| compound | space group | method | volume [Å³ per atom] |
|---|---|---|---|
| Al2Au2Sn | P3m1 | r²SCAN | 20.9 |